DFT results

According to r²SCAN-D4//ωB97X-D3(BJ), the gas-phase dissociative electron attachment e⁻ + HNCO → CO + NH⁻ (parent molecule: isocyanic acid) (remark: not checked against measurements) has a thermochemical threshold E$_{th}$(0 K) of 3.76 eV.